Computed values

Task: estimate the r²SCAN+rVV10 result for platinum lead selenide (Pt₃Pb₂Se₂) in #63.
Answer: E_form -0.40 eV atom⁻¹

Task: estimate the linear response in r²SCAN result for NbBeGa2 in I4/mmm.
Answer: electron-phonon coupling strength 0.35

Task: estimate the r²SCAN+rVV10 with independent particles and HSE06's gap result for Rb₂TeI₂Cl₄ in #2 (gap: HSE06, wavelength: 589, thickness: 500).
Answer: independent-particle electronic dielectric constant 4.73

Task: estimate the r²SCAN, of the electrons alone, at long wavelengths result for calcium tantalum vanadium oxide (CaTaVO₆) in #8.
Answer: birefringence magnitude 0.269 and refractive index (RI) 2.080

Task: estimate the r²SCAN+rVV10 result for Zr2O3(C4O4) in Cmmm.
Answer: min. optical phonon freq. 24 cm^-1, highest Γ-point phonon frequency including LO–TO splitting 1833 cm^-1, summed width of the hyperbolic frequency windows 670 cm^-1 and wavenumber of the lowest infrared-active vibration 139 cm^-1

Q: What does r2SCAN give for lutetium cobalt silicide (LuCoSi) in #62?
A: The V/N is 15.7 Å³ per atom.

Q: What does r2SCAN give for cerium ruthenium phosphide (CeRu₂P₂) in #139 (remark: the magnetic order is undecided)?
A: The net spin moment is 0.13 Bohr magnetons per atom.

Task: estimate the isotropic Eliashberg theory in r²SCAN result for the Sr-Cu-Ga compound Sr₂Cu₂Ga in #164.
Answer: Tc (iso. Eliashberg, r2SCAN) 0.0 K

Q: What does r²SCAN with spin-orbit coupling give for La₂GeI₂ in #166?
A: The E_inv (r2SCAN, negative for inverted bands) is 0.55 eV.

Task: estimate the r²SCAN+rVV10 result for Li₃SbBr₆ in #12.
Answer: net spin moment 0.00 Bohr magnetons per atom

Q: What does r2SCAN give for lithium copper tantalum telluride (LiCu₂TaTe₄) in #111?
A: The electronic contribution to the dielectric constant is 6.58, the frequency of the lowest-lying optic mode at the zone centre is 59 cm^-1, the highest Γ-point phonon frequency including LO–TO splitting is 375 cm^-1 and the Pekar factor 1/ε∞ − 1/ε_0 is 0.0124.

Q: What does r²SCAN+rVV10 give for Mg3SiN in Pm-3m?
A: The D_calc is 2.55 g/cm³, the formation energy ΔEcp relative to the most competing phases is 180 meV atom⁻¹, the cohesive energy is 3.46 eV atom⁻¹ and the Fermi-level density of states is 0.43 per eV per atom.